We ran r²SCAN+rVV10 on KSiHS in Pnma and found that its calculated band gap Eg is 1.54 eV.